First-principles data

HSE run on Heusler TaCo2Ga, -2.4% biaxial strain parallel to (001) (remark: without LO-TO splitting) finished: highest Γ-point phonon frequency = 256 cm^-1